## Ti2RhC(11-20) surface (R-3m, #166), 8.9 Å thick layer
r²SCAN results
work function: 3.55 eV

## Sc3Pt2, (10-10) slab, ca. 12 Å thick, outermost platinum exchanged for silver
HSE06 results
work function: 3.81 eV

## HfFeB4 (Cmmm), (010) surface, 9.0 Å film
GAM results
work function: 4.68 eV

## Ni2Zn2Ge (P-3m1), (10-10) surface, 13.6 Å film
rev-vdW-DF2 results
work function: 4.61 eV

## La3GaO(110) surface (P4/mmm, #123), 8.0 Å thick layer
r²SCAN results
work function: 2.73 eV

## UHg2(10-11) surface (P6/mmm, #191), 9.8 Å thick layer
r²SCAN results
remark: doubtful
work function: 3.82 eV

## Hf3Fe2Cu(110) surface (P4/mmm, #123), 8.7 Å thick layer
PBEsol results
work function: 4.22 eV

## Cr5Fe3(010) surface (Cmmm, #65), 3.9 Å thick layer
r²SCAN+rVV10 results
remark: doubtful: the cells may be in different spin or electronic states, so their differences needn't come from the stated change
work function: 4.83 eV

## EuIn2Ir4Ge4(100) surface (I-42m, #121), 10.4 Å thick layer
r²SCAN results
work function: 4.61 eV

## GdScSi(100) surface (I4/mmm, #139), 8.3 Å thick layer
PBEsol results
work function: 3.31 eV

## TaSn3S6Se2, neutral Vac_S defect (site 3 of 6) in a sheet, cell size N_atoms = 36
HSE06 results
remark: doubtful
work function: 5.03 eV

## MnNi4Ge, (100) slab, approximately 11 Å thick, indexed in the ordered unit cell, with Au on the outermost Ni sites
r²SCAN results
work function: 4.95 eV

## CaLaCuGa, (110) slab, ca. 10 Å thick, outermost calcium exchanged for barium
PBEsol results
work function: 2.38 eV

## Ti6N5(110) surface (C2/m, #12), 4.3 Å thick layer
HSE06 results
work function: 3.30 eV

## NiAuSn3(001) surface (P21/c, #14), 8.4 Å thick layer
HSE06 results
work function: 4.30 eV

## Na2IrO4(001) surface (C2/m, #12), 10.4 Å thick layer
TASK results
work function: 4.29 eV

## AlSn4, (001) slab, ca. 13 Å thick, outermost tin exchanged for indium
r²SCAN results
work function: 3.95 eV

## BaNiGe, (001) film, about 8 Å thick (on the ordered crystal's own axes)
LDA results
work function: 4.25 eV

## CaPtH4, (001) slab, approximately 10 Å thick, indexed in the ordered unit cell, with Cl on the outermost H sites
PBEsol results
remark: doubtful
work function: 4.18 eV

## Mg4Pd5Cu(110) surface (P4/mmm, #123), 8.9 Å thick layer
r²SCAN results
work function: 4.14 eV

## RhAuIn4 (P4/mmm), (101) surface, 11.1 Å film
BLYP results
work function: 3.54 eV

## BaCuSi(11-20) surface (P-6m2, #187), 8.2 Å thick layer
LDA results
work function: 3.08 eV

## HfRuSi(010) surface (Pnma, #62), 8.1 Å thick layer
r²SCAN results
work function: 4.51 eV

## Ta2MoO6(001) surface (P42/mnm, #136), 17.0 Å thick layer
LDA results
work function: 3.98 eV

## Ti2PdSi2(100) surface (P4/mbm, #127), 9.3 Å thick layer
HSE06 results
work function: 3.69 eV

## Mn2Co2SiGe(11-20) surface (P-6m2, #187), 6.0 Å thick layer
HSE06 results
remark: doubtful: the k-mesh, or the interpolation on it, may be too coarse
work function: 4.48 eV

## Mg2ScCu(100) surface (I4/mmm, #139), 11.1 Å thick layer
PBEsol results
work function: 3.54 eV

## B2 ThSe(110) surface, 15.3 Å thick layer
r²SCAN results
work function: 2.32 eV

## Cu8Sb, (110) slab, ~11 Å thick
MS1 results
work function: 4.53 eV

## MoPt2(110) surface (Immm, #71), 9.0 Å thick layer
HSE06 results
work function: 5.36 eV

## Zr3TaS8 (R-3m, #166), freestanding sheet, 2L
HSE06+D3(BJ) results
work function: 5.27 eV

## Sr2NiH5 (I4mm), (100) surface, 10.3 Å film
LDA results
work function: 2.61 eV